{"compound": "tetragonal Co9Si4B2", "space_group": "#121", "method": "r2SCAN", "mass per unit volume [g/cm3]": 7.39, "energy relative to competing phases [meV/atom]": -4, "cohesive energy [eV per atom]": 5.25, "N(EF) [per eV per atom]": 0.28}
{"compound": "rhombohedral Cs8Pb7ZnO12", "space_group": "#146", "method": "r2SCAN+rVV10", "mass per unit volume [g/cm3]": 6.34, "energy relative to competing phases [meV/atom]": 20, "cohesive energy [eV per atom]": 3.71}
{"compound": "orthorhombic ordered CoPdSn0.25Ge0.75", "space_group": "#38", "method": "r2SCAN", "mass per unit volume [g/cm3]": 9.62, "energy relative to competing phases [meV/atom]": 145, "cohesive energy [eV per atom]": 4.34, "N(EF) [per eV per atom]": 0.34}
{"compound": "monoclinic ordered RhAs0.8P0.2", "space_group": "#14", "method": "r2SCAN+rVV10", "mass per unit volume [g/cm3]": 8.81, "energy relative to competing phases [meV/atom]": 205, "cohesive energy [eV per atom]": 4.93, "N(EF) [per eV per atom]": 0.46}
{"compound": "orthorhombic PmScSiO5", "space_group": "#19", "method": "r2SCAN", "mass per unit volume [g/cm3]": 5.04, "energy relative to competing phases [meV/atom]": 46}
{"compound": "monoclinic GaGe3N5", "space_group": "#6", "system": "non-spin-polarized", "method": "r2SCAN", "mass per unit volume [g/cm3]": 5.45, "cohesive energy [eV per atom]": 4.49, "N(EF) [per eV per atom]": 0.01}
{"compound": "orthorhombic TaRh3Ge3", "space_group": "#62", "method": "r2SCAN", "mass per unit volume [g/cm3]": 10.91, "energy relative to competing phases [meV/atom]": 68, "cohesive energy [eV per atom]": 5.65, "N(EF) [per eV per atom]": 0.35}
{"compound": "Ge5Se4S", "space_group": "Cm", "method": "r2SCAN+rVV10", "mass per unit volume [g/cm3]": 5.24, "energy relative to competing phases [meV/atom]": 64, "cohesive energy [eV per atom]": 3.61}
{"compound": "trigonal YTiRuO6", "space_group": "#163", "method": "r2SCAN", "mass per unit volume [g/cm3]": 5.07, "cohesive energy [eV per atom]": 6.21}
{"compound": "monoclinic Ag2TaSbO6", "space_group": "#14", "method": "r2SCAN+rVV10", "mass per unit volume [g/cm3]": 8.60, "energy relative to competing phases [meV/atom]": 25, "cohesive energy [eV per atom]": 5.17}
{"compound": "Pt", "space_group": "Fm-3m", "system": "no spin", "experimental value": "Pt (cubic, Fm-3m): density = 21.5 g/cm³ (298 K); Pt (fcc, Fm-3m): cohesive energy = 564 kJ/mol (0 K)", "method": "r2SCAN+rVV10", "mass per unit volume [g/cm3]": 21.43, "cohesive energy [eV per atom]": 6.12}
{"compound": "monoclinic Y2Rh3AuHg2", "space_group": "#6", "method": "r2SCAN+rVV10", "mass per unit volume [g/cm3]": 12.38, "energy relative to competing phases [meV/atom]": 35, "cohesive energy [eV per atom]": 4.51, "N(EF) [per eV per atom]": 0.41}
{"compound": "NiAl3SiN5", "space_group": "P21", "method": "r2SCAN", "mass per unit volume [g/cm3]": 3.85, "energy relative to competing phases [meV/atom]": 63, "cohesive energy [eV per atom]": 5.62}
{"compound": "ZrTiVMn3", "space_group": "R3m", "method": "r2SCAN", "mass per unit volume [g/cm3]": 6.27, "energy relative to competing phases [meV/atom]": 0, "cohesive energy [eV per atom]": 4.29, "N(EF) [per eV per atom]": 0.54}
{"compound": "tetragonal ordered Zr0.5Ti0.5CuAl", "space_group": "#122", "method": "r2SCAN", "mass per unit volume [g/cm3]": 5.18, "energy relative to competing phases [meV/atom]": 157, "cohesive energy [eV per atom]": 4.51, "N(EF) [per eV per atom]": 0.03}
{"compound": "monoclinic Zr2SiO6", "space_group": "#14", "method": "r2SCAN", "mass per unit volume [g/cm3]": 5.37, "cohesive energy [eV per atom]": 7.12}
{"compound": "SrAgAl", "space_group": "Cmcm", "method": "r2SCAN", "mass per unit volume [g/cm3]": 5.00, "energy relative to competing phases [meV/atom]": 48, "cohesive energy [eV per atom]": 3.00, "N(EF) [per eV per atom]": 0.50}
{"compound": "V2AlAs3", "space_group": "P3", "method": "r2SCAN+rVV10", "mass per unit volume [g/cm3]": 5.22, "energy relative to competing phases [meV/atom]": 130, "cohesive energy [eV per atom]": 4.32, "N(EF) [per eV per atom]": 0.21}
{"compound": "orthorhombic Ba3RuO5", "space_group": "#71", "method": "r2SCAN", "mass per unit volume [g/cm3]": 6.55, "energy relative to competing phases [meV/atom]": 23, "cohesive energy [eV per atom]": 5.33, "N(EF) [per eV per atom]": 0.11}
{"compound": "trigonal Cu4WSe5", "space_group": "#143", "method": "r2SCAN+rVV10", "mass per unit volume [g/cm3]": 7.13, "energy relative to competing phases [meV/atom]": 46, "cohesive energy [eV per atom]": 4.11, "N(EF) [per eV per atom]": 0.43}
{"compound": "orthorhombic Sc2ZrFe3Ge3", "space_group": "#62", "method": "PBEsol", "mass per unit volume [g/cm3]": 6.98, "energy relative to competing phases [meV/atom]": 2, "N(EF) [per eV per atom]": 0.69}
{"compound": "orthorhombic YPaIr", "space_group": "#62", "method": "r2SCAN", "mass per unit volume [g/cm3]": 11.86, "energy relative to competing phases [meV/atom]": 24, "cohesive energy [eV per atom]": 6.57, "N(EF) [per eV per atom]": 0.97}
{"compound": "LaAl3Te6", "space_group": "P-1", "method": "r2SCAN+rVV10", "mass per unit volume [g/cm3]": 4.94, "energy relative to competing phases [meV/atom]": 5, "cohesive energy [eV per atom]": 3.91}
{"compound": "orthorhombic ZnSeF6", "space_group": "#62", "method": "r2SCAN+rVV10", "mass per unit volume [g/cm3]": 3.96, "cohesive energy [eV per atom]": 3.28}